First-principles data

gas-phase dissociation SiMe(SiH3) → SiMe + SiH3 | B2GP-PLYP-D3(BJ)//ωB97X-D3(BJ) (remark: not checked against measurements) | bond dissociation energy at 0 K 2.53 eV
gaseous Ru(acac)(CO)⁺, singlet, cation of: (acetylacetonato)(carbonyl)ruthenium | r2SCAN-D4//ωB97X-D3(BJ) | singlet–triplet electronic energy gap (ET − ES) 0.21 eV
4H-SiC, substitutional Al impurity at the Si site (Al_Si), at a hexagonal (h) Si lattice site, total spin moment 1 μB in the 0 charge state and 0 μB in the -1 charge state | HSE06 (remark: such values missed their lab check) | structural relaxation energy of the q = 0 state from the atomic positions of the q = -1 state 0.09 eV | Huang–Rhys factor in charge state 0, starting from the geometry of charge state -1 0.78 | effective vibrational quantum ħΩ at charge 0 along the generalized coordinate Q between charge states 0 and -1 49 meV | structural relaxation energy of the q = -1 state from the atomic positions of the q = 0 state 0.22 eV | Huang–Rhys factor in charge state -1, starting from the geometry of charge state 0 2.7 | effective vibrational quantum ħΩ at charge -1 along the generalized coordinate Q between charge states 0 and -1 70 meV
Rh, Cr–vacancy pair moving on the Rh sublattice, path: the lowest for long-range travel | RPBE (remark: the same calculation in PBEsol missed its lab check) | migration volume (positive if pressure raises the barrier) 2.1 Å3 | biaxial strain sensitivity of the activation energy for migration, (111) plane, tension positive, signed minimum over orientations -68 meV/% | maximum ∂Em/∂ε_biax over orientations, (111) plane, tensile strain positive -20 meV/% | minimum strain derivative of the migration barrier over orientations, uniaxial stress along [100] (tensile strain positive) -84 meV/% | highest change in migration barrier per unit tensile strain over all orientations, uniaxial stress along [100] 23 meV/%
Mo (110), bare, full inhibitor layer of (diethylamino)trimethylsilane (bound by SiMe3(NEt2) → C4H10N* + SiC3H9*), A = 1.54 nm², θ = 1.3 molecules nm⁻² | r2SCAN+rVV10 | work function 3.18 eV
single Na atom on free-standing monolayer 1H-TaS2 with a single Ta vacancy, in its adsorbed configuration | rev-vdW-DF2 | Bader charge of Na 0.88 e | Hirshfeld magnetic moment of Na 0.00 μB | net spin moment 0 μB | shortest Na–S interatomic distance 2.70 Å
amorphous Al2O3 between Mo(110) electrodes with 6.2 more O per nm², interstitial N (1.3 Å outside the electrode's outer plane; nearest its centre are N at 0.0 Å, Al at 1.9 Å and Mo at 2.0 Å) in a stack | PBEsol on r2SCAN geometries (remark: atoms' shifts narrowly missed their lab check; one small model of the interface; the stack has a lower, rebuilt form; includes a wider rearrangement of the stack) | defect-induced Al 2p core-level binding-energy shift without final-state effects, for an individual atom 1.9 Å from the defect centre -0.66 eV | defect-induced ΔEB(Mo 3d) (initial state, one atom 2.0 Å from the defect center, lower of 2 distinct values there) -0.06 eV | initial-state Mo 3d BE shift due to the defect for the atom with the higher of 2 distinct values 2.0 Å from its center 0.21 eV | defect-induced Mo 3d core-level binding-energy shift without final-state effects, for an individual atom 2.1 Å from the defect centre 0.45 eV | defect-induced O 1s core-level binding-energy shift without final-state effects, for an individual atom 2.5 Å from the defect centre -0.41 eV | defect-induced ΔEB(O 1s) (initial state, one atom 2.8 Å from the defect center, lower of 2 distinct values there) -0.66 eV
wz-AlN:Ca,Zr with 16.7% Ca and 16.7% Zr as percentages of all cation sites, (0001) epitaxial film, -1% biaxial strain, alloy modeled by one Al32Ca8Zr8N48 SQS | LDA (remark: the same calculation in r2SCAN+rVV10 missed its lab check) | kt² 11.2 %
gas-phase dissociation GaMe2(NHMe)⁻ → GaMe2 + NHMe⁻ | ωB97M-V//ωB97X-D3(BJ) (remark: not checked against measurements; the ion is at best metastable) | 0 K dissociation energy 2.93 eV
RuLu in Pm-3m, J ⟂ [001] within the (110) surface plane, single crystal, Fuchs-Sondheimer-type diffuse surfaces with p = 0 | r2SCAN + a Boltzmann size-effect model (remark: not checked against measurements; its bulk resistivity comes from a calculation that missed its lab check) | ρ_film (5 nm, 295 K) 18.0 μΩ·cm | ρ_film (10 nm, 295 K) 12.5 μΩ·cm | ρ_film (20 nm, 295 K) 9.60 μΩ·cm
F on O's site in amorphous In-Ga oxide (In:Ga = 3:1), at an O site originally bonded to In at 2.06 Å, In at 2.07 Å, In at 2.10 Å, Fermi level at the conduction band minimum, against ½F2 and ½O2 | HSE06 (remark: a learned potential made the glass; not checked against measurements; one site in one model; in a larger cell the conduction band may take its electrons) | E_form, charge state -1 0.58 eV
Cu (111), bare, inhibitor layer of 3-hexyne (bound by hexyne → C6H9* + ½ H2), 1.48 nm² periodic slab model | rev-vdW-DF2//r2SCAN+rVV10 (remark: r2SCAN+rVV10 missed its lab check on layers' densities and losses) | saturation coverage θ_sat (filled until no sites remain or further molecules gain over 0.7 eV less than the first) 2.7 molecules per nm²
one Ir atom on free-standing monolayer 1H-MoTe2 with one Mo vacancy, at its deepest site | r2SCAN+rVV10 | distance from the sheet's mid-plane 0.00 Å | Bader charge of Ir -0.49 e | Hirshfeld magnetic moment of Ir 0.12 μB | net spin moment 1 μB | shortest Ir–Te interatomic distance 2.61 Å
gaseous InMe2I, name: iododimethylindium | ωB97M-V//ωB97X-D3(BJ) | I 5p component of the MO emptied upon vertical ionization 85 % | C 2p component of the MO emptied upon vertical ionization 12 % | root-mean-square radius of the orbital emptied on vertical ionisation 2.0 Å
unsupported (110) nanosheet comprising 3 cationic layers of c-ZrO2 (Fm-3m), unpassivated, symmetry enforced | one-shot HSE06 on r2SCAN+rVV10 orbitals and geometries (remark: not checked against measurements; keeps its phase only while its symmetry is held) | E_surf (mean of both faces) 1.75 J m-2 | energy measured from that of the bulk P21/c monoclinic structure 1502.7 meV per cation
amorphous indium gallium zinc oxide with an atomic ratio of In:Ga:Zn = 3:1:1, In atom (neighbours O at 2.09, 2.09, 2.16 and 2.24 Å; H at 2.23 Å; nearest metal Ga at 2.83 Å; 2.1 Å from the defect) at an O vacancy holding one H (charge 0; as H on metal; the missing O was bonded to 2 In, 1 Ga and 1 Zn; nearest metals In at 2.0 Å, In at 2.1 Å, In at 2.5 Å, Zn at 2.6 Å and Ga at 3.2 Å) | LAK on r2SCAN geometries (remark: not checked against measurements; a learned potential made the glass; the isotropic part lacks core polarization; this form is never the stable one in HSE06) | isotropic part of the ¹¹⁵In hyperfine tensor 1259 MHz | ¹¹⁵In A-tensor principal value (smallest by absolute value) 1211 MHz | principal hyperfine parameter Aii of ¹¹⁵In (second largest in magnitude) 1213 MHz | largest-magnitude eigenvalue of the In-115 hyperfine matrix 1354 MHz